Computed values

Within r²SCAN+rVV10, the ligand transfer F* + SiCl2(CH3)2 → Cl* + SiFCl(CH3)2, which hands Cl to a top Zr atom (originally bonded to 6 F) on β-ZrF4(100) (1.54 nm² cell) is found to have an equilibrium length of the newly formed Cl-Zr bond in the optimized product structure of 2.32 Å. LaRu4Sb12 (space group Im-3) (r2SCAN structure) was studied in r²SCAN + SOC + Boltzmann transport with a constant mean free path (remark: the same calculation in r2SCAN missed its lab check), where its weak-field ordinary Hall coefficient at 295 K equals 13.9 ×10⁻¹⁰ m³/C. gaseous GeMe2F⁻ (singlet, anion of: fluorodimethylgermanium) was studied in ωB97X-D3(BJ), where its Ge Hirshfeld charge equals -0.07 e, its Hirshfeld charge q(CH3) of each methyl ligand equals -0.28 e and its F Hirshfeld charge equals -0.37 e. splitting of chemisorbed TaHBr$_{4}$ into adsorbed TaBr$_{4}$ and a hydrogen adatom on Al-terminated Al$_{3}$Ta(110) was studied in rev-vdW-DF2, where its Ta-H bond length in the transition state (breaking bond) equals 2.44 Å, its transition-state imaginary-mode wavenumber with immobile slab atoms, sign dropped equals 585 cm⁻¹, its net charge on the adsorbate at the saddle point (Bader partitioning) equals -2.26 e and its E$_{ZPE}$(TS) − E$_{ZPE}$(IS) equals -0.05 eV. gallium-doped wurtzite Al$_{0.83}$Sc$_{0.17}$N (16.7% of cation sites) (zero stress, single Al$_{32}$Sc$_{8}$Ga$_{8}$N$_{48}$ SQS, monodomain state) was studied in r²SCAN+rVV10 (remark: not checked against measurements), where its elastic stiffness C$_{11}$ equals 345 GPa, its elastic stiffness C$_{12}$ equals 145 GPa, its elastic stiffness C$_{13}$ equals 123 GPa, its elastic stiffness C$_{33}$ equals 298 GPa and its elastic stiffness C$_{44}$ equals 104 GPa. Within r²SCAN-D4//ωB97X-D3(BJ), the gas-phase dissociative electron attachment e⁻ + SiF(OH)3 → SiF(OH)2⁻ + OH (remark: not checked against measurements) is found to have a 0 K thermochemical threshold energy of 4.22 eV. Interstitial F in Al3Sc (space group Pm-3m) (under 1 bar each of HF and H2, if no compound forms) was studied in r2SCAN (remark: not checked against measurements), where its log₁₀ solubility of F (F/host atomic ratio) at 100 °C equals -13.1, its log₁₀ solubility of F (F/host atomic ratio) at 400 °C equals -9.0 and its log₁₀ solubility of F (F/host atomic ratio) at 800 °C equals -6.9. Within optB88-vdW//rev-vdW-DF2, an adlayer of atomic O on Si-terminated Mo3Si(110) (1.35 nm² cell) (remark: not checked against measurements; the surface itself rearranges; lies above a mixture of thinner and denser layers in rev-vdW-DF2) is found to have an average formation energy per adsorbate with respect to O$_{2}$ gas, 17.7 adsorbates/nm² of -3.08 eV. Within ωB97M-V//r²SCAN+rVV10, the reaction PH3(g) → PH2* + H* (dissociative adsorption; PH2 goes to the Ga atom and H to the P atom) at two bonded surface atoms (bare Ga and bare P) on clean In0.5Ga0.5P(110) (1.36 nm² cell) (remark: r2SCAN+rVV10 missed its lab check on barriers; one random arrangement of the alloy) is found to have a surface reaction barrier from the adsorbed reactant, E$_{act}$ of 1.52 eV, a ΔE‡ measured from the infinitely separated reactants of 0.77 eV and a reverse barrier of 1.55 eV. the reaction Ta((CH3)3CN)(N(CH3)2)2(NH2)* → Ta((CH3)3CN)(N(CH3)2)2(NH)* + H* on N-terminated ε-TaN(10-11) was studied in harmonic transition-state theory on RPBE//rev-vdW-DF2, where its log10 of the rate constant of the forward reaction in s⁻¹ at 200 °C equals 11.6, its log10 of the rate constant of the forward reaction in s⁻¹ at 300 °C equals 12.2, its log10 of the rate constant of the forward reaction in s⁻¹ at 400 °C equals 12.6 and its log₁₀(k_−1/s⁻¹), reverse step, per site with θ = 1 for each reacting adsorbate, T = 300 °C equals -8.0. The reaction InCl3(NMe3)* + NMe3(g) → InCl3(NMe3)2* at a top In atom (originally bonded to 5 O) on clean In$_{2}$O$_{3}$(111), bixbyite (D5_3) structure (1.78 nm² surface cell) was studied in RPBE//r²SCAN+rVV10 (remark: not checked against measurements; a state may be metastable), where its ΔE of ligand uptake equals 1.29 eV. SiH$_{2}$Br$_{2}$ adsorbed on the Si-terminated HfSi(210) surface (b < c < a) was studied in optB88-vdW//rev-vdW-DF2 (remark: the same calculation in rev-vdW-DF2 missed its lab check; some starts fell apart, so it may be short-lived), where its adsorption energy ΔE$_{ads}$ (exothermic negative) equals -2.01 eV and its E$_{f}$ [HBr(g)/SiH$_{4}$(g)/H$_{2}$(g) reference] equals -3.57 eV. The reaction C2H5O* + H2O → EtOH + OH* at a full inhibitor layer of ethanol (bound by EtOH + OH* → C2H5O* + H2O; 5.9 per nm²) on amorphous HfO$_{2}$ surface bearing 6.7 OH groups per nm² (1.19 nm² supercell) was studied in HSE06-D3(BJ)//r²SCAN+rVV10 (remark: r2SCAN+rVV10 missed its lab check on layers' densities and losses; one patch of a glass that a learned potential made; the reference surface relaxed to a lower form), where its E$_{TS}$ − E$_{IS}$, with the adsorbed state as initial state (IS) equals 0.75 eV, its transition-state level, with the zero of energy at the separated reactants equals -0.23 eV, its reaction energy before product desorption, relative to the separated reactants equals -0.38 eV, its reaction energy from the separated reactants to the separated products equals 0.21 eV and its by-product desorption energy equals 0.58 eV. Within r²SCAN ΔSCF on r²SCAN+rVV10 geometries, a surface O atom (bonded to Si, and to Hf of the adsorbate; 0.4 Å below the adsorbate-free surface's top heavy atom) beside the adsorbed product of the step Hf-O-H* + TiCl4 → Hf-O-TiCl3* + HCl (earlier: HfCl4 binds at O-H and loses Cl as HCl, then H2O replaces the grafted group's Cl with OH, releasing HCl (three times)) on α-cristobalite SiO$_{2}$(101) slab with single (Q3) silanols at a coverage of 4.9 nm⁻² (surface concentration Γ = 0.61 nm⁻²) (remark: its lab check passed, but had no case like this; the product may have lower forms) is found to have an O 1s BE (vs. E$_{vac}$ of the adsorbate-free surface, one-point calibration to experiment) of 537.43 eV, an O 1s chemical shift referenced to the substrate's own O 1s line of -0.54 eV, an initial-state contribution to the O 1s core-level shift relative to the substrate peak of 0.09 eV and a final-state (screening) contribution to the O 1s binding energy shift from the substrate line of -0.63 eV. Lu3Ni6Si2 (space group Im-3m) (r2SCAN structure) was studied in PBEsol + Boltzmann transport with a constant relaxation time (remark: the same calculation in r2SCAN missed its lab check on Hall coefficients for a constant mean free path), where its weak-field ordinary Hall coefficient at 295 K equals -0.756 ×10⁻¹⁰ m³/C. Within ωB97M-V/SMD//B3LYP-D4, the aqueous cleavage of the Si-N bond of Si(NH2)3-N(SiH3)2 (a cluster model of silicon nitride) by HF with HCl (3 further explicit waters, etchant at 1 mol/L, its parts already together, associative path) (remark: this method missed its lab check; probably overstates the barrier, as another protonated group would leave first; ωB97M-V's Si-N barriers are far below those from measured etch rates) is found to have a gas-phase ΔE$_{el}$ part of the activation Gibbs energy at 25 °C of 95.4 kJ mol⁻¹, an implicit-solvent correction to the activation free energy at 25 °C of -7.3 kJ mol⁻¹, a ΔZPVE term in ΔG‡ (25 °C) of -11.5 kJ mol⁻¹, a thermal enthalpy correction to ΔG‡ (excluding ZPE) at 25 °C of -4.0 kJ mol⁻¹ and an entropic contribution (−TΔS‡) to the Gibbs free energy of activation at 25 °C of 9.1 kJ mol⁻¹. Within PBEsol (partly with r²SCAN force constants) + T-matrix and Boltzmann transport, the O$_{\mathrm{C}}$ defect in 4H-silicon carbide (4H polytype, carbon h site, +1 charge state with 1 unpaired spin, defect density 1e20 cm⁻³, without electron-phonon scattering) (remark: the same calculation in r2SCAN missed its lab check on dopants that give free carriers; the defect's scattering is probably a little low; leaves out scattering by the defect's spin or reorientation; from a small supercell, whose images affect the defect strongly) is found to have a mode-averaged phonon-defect scattering rate at 2 THz with only the interatomic force constants (IFCs) perturbed of 0.53 ns⁻¹, a mode-averaged phonon-defect scattering rate at 3 THz with only the interatomic force constants (IFCs) perturbed of 3.5 ns⁻¹, a mode-averaged phonon-defect scattering rate at 4 THz with only the interatomic force constants (IFCs) perturbed of 18 ns⁻¹, a mode-averaged phonon-defect scattering rate at 6 THz with only the interatomic force constants (IFCs) perturbed of 140 ns⁻¹, a mode-averaged phonon-defect scattering rate at 8 THz with only the interatomic force constants (IFCs) perturbed of 110 ns⁻¹ and a mode-averaged phonon-defect scattering rate at 12 THz with only the interatomic force constants (IFCs) perturbed of 80 ns⁻¹. interstitial H in an Mo(110)-electroded amorphous Al$_{2}$O$_{3}$ stack with an areal O excess of 6.2 nm⁻² (5.0 Å from the electrode's outermost atomic layer at interface 1, in the amorphous Al$_{2}$O$_{3}$, 8.9×10¹³ cm⁻²) was studied in HSE06 (remark: one site in one model), where its defect-induced gain in Bader electrons of the electrode equals 0.32, its shortest bond length of the H atom, to O equals 0.970 Å and its Bader charge of the H atom equals 0.62 e. Si on Al's site next to interstitial O in α-Al2O3 (space group R-3c) (charge +1) was studied in r2SCAN, where its atoms-in-molecules (AIM) charge of one oxygen atom 2.5 Å from the defect's center equals -1.67 e, its atoms-in-molecules (AIM) charge of one aluminum atom 2.8 Å from the defect's center equals 2.51 e, its atoms-in-molecules (AIM) charge of one aluminum atom 2.9 Å from the defect's center equals 2.52 e, its atoms-in-molecules (AIM) charge of one oxygen atom 2.9 Å from the defect's center equals -1.67 e, its mean Bader charge on 2 O atoms at 3.0 Å from the defect centre equals -1.67 e and its mean Bader charge on 3 Al atoms at 3.2 Å from the defect centre equals 2.51 e. Within r²SCAN with semicore states, an In atom (bonded to 6 O at 2.09 to 2.28 Å) in amorphous indium gallium zinc oxide with an atomic ratio of In:Ga:Zn = 4:2:3 (quenched sample no. 5, free of defects) (remark: such values missed their lab check, which had only other elements; a learned potential made the glass) is found to have a ¹¹⁵In C_Q of 191 MHz. The reaction Si-H* + ZrCl4 → Si-Cl* + ZrHCl3 (ligand's swap with surface hydrogen) on 2×1-reconstructed Si(100) surface with each dimer atom capped by a single hydrogen atom (1.18 nm² supercell) was studied in HSE06-D3(BJ)//r²SCAN+rVV10 (remark: its k-points omit Γ, so the gap may be too wide), where its vacuum-referenced LUMO level of the slab after the step and desorption of any gaseous product equals -3.61 eV. A Si atom (in ClSi; bonded to Cl, and to 3 Co of the surface) of reacted Si2Cl6 (split into Cl3Si2 (on Co) and 3 × Cl (on Co)) on adsorbate-free Co(0001) (surface concentration Γ = 1.19 nm⁻²) was studied in r²SCAN ΔSCF on r²SCAN+rVV10 geometries (remark: not checked against measurements; other products may be lower), where its E$_{B}$(Si 2p3/2) + Φ(adsorbate-free surface) − E$_{B}$(Si 2p3/2, Si bonded to 3 Cl and Si in Si$_{2}$Cl$_{6}$ gas) equals -4.30 eV, its Si 2p3/2 core-level shift in the initial-state approximation (referenced to Si bonded to 3 Cl and Si in gas-phase Si$_{2}$Cl$_{6}$, with the pre-adsorption work function added) equals -1.11 eV and its screening contribution to the Si 2p3/2 binding energy shift with respect to Si bound to 3 Cl and Si in gaseous Si$_{2}$Cl$_{6}$ (adsorbate-free surface work function added) equals -3.19 eV. dissociation of adsorbed SiCl$_{2}$F into SiCl$_{2}$* and F* on Si-terminated t-WSi$_{2}$(112) (tetragonal) was studied in RPBE//rev-vdW-DF2, where its activation barrier relative to the adsorbed reactant equals 1.01 eV. A freestanding (110) thin film (t = 1.98 nm) of CuAl$_{2}$ (copper dialuminide) (space group #140) (19-atomic-layer slab, Al-terminated on both sides, unrelaxed spacing of 0.77 Å to the subsurface Cu layer) was studied in PBEsol on rescaled r²SCAN geometries, where its Fermi-level DOS per atom equals 0.386 states/(eV atom).